tetragonal Zr$_{4}$InGe$_{7}$ (I-4m2) / DFT (r2SCAN) / electrons per atom (filled shells, Zr 4d): 3.2 / band centre from the Fermi level (filled shells, Zr 4d): -2.52 eV / electrons per atom (filled shells, In 5s): 1.0 / band centre from the Fermi level (filled shells, In 5s): -6.13 eV / electrons per atom (filled shells, In 5p): 2.0 / band centre from the Fermi level (filled shells, In 5p): -4.15 eV
cubic calcium disilicide (P4$_{3}$32) / DFT (r2SCAN) / electrons per atom (filled shells, Si 3p): 3.3 / band centre from the Fermi level (filled shells, Si 3p): -3.85 eV
tetragonal Mg$_{2}$AgAu$_{9}$ (P4/mmm) / DFT (r2SCAN) / electrons per atom (filled shells, Ag 4d): 9.9 / band centre from the Fermi level (filled shells, Ag 4d): -4.61 eV / electrons per atom (filled shells, Au 5d): 9.8 / band centre from the Fermi level (filled shells, Au 5d): -4.69 eV
tetragonal Sc$_{2}$RuAu (P4/mmm) / DFT (r2SCAN) / electrons per atom (filled shells, Sc 3d): 1.8 / band centre from the Fermi level (filled shells, Sc 3d): -2.27 eV / electrons per atom (filled shells, Ru 4d): 7.5 / band centre from the Fermi level (filled shells, Ru 4d): -2.15 eV / electrons per atom (filled shells, Au 5d): 9.6 / band centre from the Fermi level (filled shells, Au 5d): -5.35 eV
BaCrThN4 (P21/m) / DFT (r2SCAN) / electrons per atom (filled shells, Ba 5p): 5.9 / band centre from the valence band top (filled shells, Ba 5p): -11.85 eV / electrons per atom (filled shells, Cr 3d): 4.3 / band centre from the valence band top (filled shells, Cr 3d): -3.21 eV / electrons per atom (filled shells, Th 6d): 1.7 / band centre from the valence band top (filled shells, Th 6d): -2.61 eV
monoclinic Sr$_{2}$RhIrO$_{6}$ (C2/m) / DFT (r2SCAN) / electrons per atom (filled shells, Rh 4d): 7.1 / band centre from the Fermi level (filled shells, Rh 4d): -3.06 eV / electrons per atom (filled shells, Ir 5d): 6.6 / band centre from the Fermi level (filled shells, Ir 5d): -3.87 eV / electrons per atom (filled shells, O 2p): 5.0 / band centre from the Fermi level (filled shells, O 2p): -3.87 eV
tetragonal CaPt$_{2}$O$_{4}$ (P4$_{2}$/mmc) / DFT (r2SCAN) / electrons per atom (filled shells, Pt 5d): 8.0 / band centre from the Fermi level (filled shells, Pt 5d): -3.62 eV / electrons per atom (filled shells, O 2p): 4.9 / band centre from the Fermi level (filled shells, O 2p): -3.63 eV
orthorhombic PdPt$_{14}$Al (Amm2) / DFT (r2SCAN) / electrons per atom (filled shells, Pd 4d): 9.3 / band centre from the Fermi level (filled shells, Pd 4d): -3.02 eV / electrons per atom (filled shells, Pt 5d): 8.9 / band centre from the Fermi level (filled shells, Pt 5d): -3.40 eV / electrons per atom (filled shells, Al 3p): 2.1 / band centre from the Fermi level (filled shells, Al 3p): -4.86 eV
triclinic C$_{11}$H$_{12}$N$_{2}$O$_{3}$S (P-1) / r2SCAN+rVV10 / electrons per atom (filled shells, N 2p): 3.8 / band centre from the valence band top (filled shells, N 2p): -5.64 eV / electrons per atom (filled shells, S 3p): 3.9 / band centre from the valence band top (filled shells, S 3p): -3.66 eV
orthorhombic ZrTi$_{5}$ (Cmmm) / DFT (r2SCAN) / electrons per atom (filled shells, Zr 4d): 3.4 / band centre from the Fermi level (filled shells, Zr 4d): -1.44 eV / electrons per atom (filled shells, Ti 3d): 2.9 / band centre from the Fermi level (filled shells, Ti 3d): -1.20 eV
monoclinic niobium oxyphosphate / DFT (r2SCAN) / electrons per atom (filled shells, Nb 4d): 2.5 / band centre from the valence band top (filled shells, Nb 4d): -3.98 eV / electrons per atom (filled shells, P 3p): 1.0 / band centre from the valence band top (filled shells, P 3p): -5.16 eV / electrons per atom (filled shells, O 2p): 4.9 / band centre from the valence band top (filled shells, O 2p): -2.70 eV
tetragonal ordered Mg$_{0.5}$Zn$_{0.5}$SnAs$_{2}$ (I-4) / r2SCAN+rVV10 / electrons per atom (filled shells, Zn 3d): 10 / band centre from the valence band top (filled shells, Zn 3d): -6.79 eV / electrons per atom (filled shells, Sn 5s): 1.3 / band centre from the valence band top (filled shells, Sn 5s): -7.94 eV / electrons per atom (filled shells, Sn 5p): 2.2 / electrons per atom (filled shells, As 4s): 1.7
tetragonal ScRu$_{2}$Si (P4/mmm) / DFT (r2SCAN) / electrons per atom (filled shells, Sc 3d): 1.9 / band centre from the Fermi level (filled shells, Sc 3d): -2.57 eV / electrons per atom (filled shells, Ru 4d): 7.5 / band centre from the Fermi level (filled shells, Ru 4d): -2.22 eV / electrons per atom (filled shells, Si 3p): 2.7 / band centre from the Fermi level (filled shells, Si 3p): -3.89 eV
tetragonal La$_{2}$Pd$_{4}$BiAs$_{3}$ (P-4m2) / DFT (r2SCAN) / electrons per atom (filled shells, As 4p): 3.6 / band centre from the Fermi level (filled shells, As 4p): -3.65 eV
Mg6Ga5Bi (Cmmm) / DFT (r2SCAN) / electrons per atom (filled shells, Bi 6p): 3.9 / band centre from the Fermi level (filled shells, Bi 6p): -3.32 eV
Ca6MgCu2 (Immm) / DFT (r2SCAN) / electrons per atom (filled shells, Cu 3d): 9.9 / band centre from the Fermi level (filled shells, Cu 3d): -2.93 eV
Hf3TiRh2 (P4mm) / DFT (r2SCAN) / electrons per atom (filled shells, Hf 5d): 3.0 / band centre from the Fermi level (filled shells, Hf 5d): -2.02 eV / electrons per atom (filled shells, Ti 3d): 2.8 / band centre from the Fermi level (filled shells, Ti 3d): -1.58 eV / electrons per atom (filled shells, Rh 4d): 8.3 / band centre from the Fermi level (filled shells, Rh 4d): -3.24 eV
C8H13NO6 (P21) / r2SCAN+rVV10 / electrons per atom (filled shells, N 2p): 1.9 / band centre from the valence band top (filled shells, N 2p): -7.65 eV
orthorhombic Sr$_{2}$AuZn$_{3}$ (Fmmm) / DFT (r2SCAN) / electrons per atom (filled shells, Au 5d): 9.8 / band centre from the Fermi level (filled shells, Au 5d): -4.70 eV / electrons per atom (filled shells, Zn 3d): 10 / band centre from the Fermi level (filled shells, Zn 3d): -7.44 eV
tetragonal Li$_{3}$CuO$_{3}$ (P4$_{2}$/mnm) / DFT (r2SCAN) / electrons per atom (filled shells, Cu 3d): 9.0 / band centre from the valence band top (filled shells, Cu 3d): -2.67 eV / electrons per atom (filled shells, O 2p): 5.2 / band centre from the valence band top (filled shells, O 2p): -1.86 eV
monoclinic Mn$_{2}$TiSe$_{3}$ (Pm) / r2SCAN+rVV10 / electrons per atom (filled shells, Mn 3d): 5.5 / band centre from the Fermi level (filled shells, Mn 3d): -3.34 eV / electrons per atom (filled shells, Ti 3d): 2.9 / band centre from the Fermi level (filled shells, Ti 3d): -2.34 eV / electrons per atom (filled shells, Se 4p): 4.8 / band centre from the Fermi level (filled shells, Se 4p): -3.96 eV
monoclinic Tl$_{3}$Br$_{7}$Cl (Cm) / r2SCAN+rVV10 / electrons per atom (filled shells, Tl 6s): 1.3 / band centre from the valence band top (filled shells, Tl 6s): -6.21 eV / electrons per atom (filled shells, Tl 6p): 1.3 / electrons per atom (filled shells, Br 4p): 5.2 / band centre from the valence band top (filled shells, Br 4p): -2.42 eV / electrons per atom (filled shells, Cl 3p): 5.3
monoclinic Ba$_{3}$BiO$_{6}$ (P2$_{1}$/c) / DFT (r2SCAN) / electrons per atom (filled shells, O 2p): 5.1 / band centre from the Fermi level (filled shells, O 2p): -1.25 eV
CsCr5Se8 (C2/m) / DFT (r2SCAN) / electrons per atom (filled shells, Cs 5p): 6.0 / band centre from the valence band top (filled shells, Cs 5p): -8.81 eV / electrons per atom (filled shells, Cr 3d): 4.7 / band centre from the valence band top (filled shells, Cr 3d): -2.30 eV / electrons per atom (filled shells, Se 4p): 4.7 / band centre from the valence band top (filled shells, Se 4p): -2.95 eV
orthorhombic Mg$_{3}$Ir$_{4}$Ga$_{4}$ (Immm) / DFT (r2SCAN) / electrons per atom (filled shells, Ir 5d): 8.4 / band centre from the Fermi level (filled shells, Ir 5d): -2.52 eV / electrons per atom (filled shells, Ga 4s): 1.2 / band centre from the Fermi level (filled shells, Ga 4s): -6.56 eV / electrons per atom (filled shells, Ga 4p): 2.2 / band centre from the Fermi level (filled shells, Ga 4p): -3.93 eV
orthorhombic Hf$_{2}$Co$_{2}$Al (Immm) / DFT (r2SCAN) / electrons per atom (filled shells, Hf 5d): 3.1 / band centre from the Fermi level (filled shells, Hf 5d): -2.47 eV / electrons per atom (filled shells, Co 3d): 7.9 / band centre from the Fermi level (filled shells, Co 3d): -1.92 eV / electrons per atom (filled shells, Al 3p): 2.4 / band centre from the Fermi level (filled shells, Al 3p): -3.31 eV
monoclinic LiPb$_{2}$BiTe$_{4}$ (P2/m) / r2SCAN+rVV10 / electrons per atom (filled shells, Te 5s): 1.8 / band centre from the valence band top (filled shells, Te 5s): -10.77 eV / electrons per atom (filled shells, Te 5p): 4.5 / band centre from the valence band top (filled shells, Te 5p): -2.21 eV
tetragonal Fr$_{5}$AgPoO$_{2}$ (P4/mmm) / r2SCAN+rVV10 / electrons per atom (filled shells, Ag 4d): 9.6 / band centre from the valence band top (filled shells, Ag 4d): -3.79 eV / electrons per atom (filled shells, Po 6p): 5.2 / band centre from the valence band top (filled shells, Po 6p): -1.06 eV / electrons per atom (filled shells, O 2p): 5.3 / band centre from the valence band top (filled shells, O 2p): -1.38 eV
Ta5GaSi2 (I4/mcm) / DFT (r2SCAN) / electrons per atom (filled shells, Si 3p): 2.9 / band centre from the Fermi level (filled shells, Si 3p): -4.39 eV
orthorhombic CdInBr$_{3}$ (Pnma) / r2SCAN+rVV10 / electrons per atom (filled shells, Cd 4d): 10 / band centre from the valence band top (filled shells, Cd 4d): -8.35 eV / electrons per atom (filled shells, In 5s): 1.9 / band centre from the valence band top (filled shells, In 5s): -2.54 eV / electrons per atom (filled shells, In 5p): 0.9 / electrons per atom (filled shells, Br 4p): 5.5
monoclinic RbAg$_{3}$TeSe (C2/m) / r2SCAN+rVV10 / electrons per atom (filled shells, Te 5p): 4.9 / band centre from the valence band top (filled shells, Te 5p): -2.49 eV / electrons per atom (filled shells, Se 4p): 5.0 / band centre from the valence band top (filled shells, Se 4p): -2.76 eV
tetragonal ordered Cu$_{3}$Ga$_{0.75}$Al$_{0.25}$ (P4/mmm) / DFT (r2SCAN) / electrons per atom (filled shells, Cu 3d): 9.7 / band centre from the Fermi level (filled shells, Cu 3d): -3.46 eV / electrons per atom (filled shells, Ga 4s): 1.3 / band centre from the Fermi level (filled shells, Ga 4s): -7.21 eV / electrons per atom (filled shells, Ga 4p): 2.8 / band centre from the Fermi level (filled shells, Ga 4p): -4.13 eV